Simulation summary

When tetragonal PtFeCo (No. 107) is calculated with PBE (remark: doubtful), the near-Fermi-level density of states (DOS, window half-width ≈ 0.2 eV) is 0.887 states/eV per atom.